* surface reaction BH₃_ads → BH₂_ads + H_ads on Rh(111) with 23.8 × 10¹⁴ cm⁻² of preadsorbed B, cell cross-section 1.01 nm^2: rev-vdW-DF2 (remark: this method missed its lab check on clean surfaces' barriers; the surface itself rearranges; the layer rearranges into a lower form than its reference; an adsorbed state may be short-lived; the layer has a lower arrangement that the search missed; counts from the reactant's rearranged layer; the top may be too high, as its layer is in a higher form than the reactant's) activation barrier from the adsorbed reactant 0.28 eV, reverse activation barrier from the separately adsorbed products 0.26 eV